DFT results

the reaction MoOCl* → MoCl* + O* on Mo(110) precovered with 10.7 O per nm², 1.12 nm² cell by optB88-vdW//rev-vdW-DF2 (remark: the same calculation in rev-vdW-DF2 missed its lab check on clean surfaces' barriers; the layer has a lower arrangement that the search missed; the barrier may be too high, as the path starts above the reactants' lowest state; the saddle has no imaginary mode on a rigid slab; the layer rearranges into a higher form than its reference, and a lower one may exist) => energy of the transition state less that on the clean surface, both relative to the gas 2.23 eV
the reaction O2* → 2 O* on Ru(10-15) precovered with 5.9 C2H5 per nm², 1.35 nm² cell by r²SCAN+rVV10//rev-vdW-DF2 (remark: the same calculation in rev-vdW-DF2 missed its lab check on clean surfaces' barriers; the layer has a lower arrangement that the search missed; the layer rearranges into a higher form than its reference, and a lower one may exist; the search may have missed a lower arrangement of the layer) => energy of the transition state less that on the clean surface, both relative to the gas 0.80 eV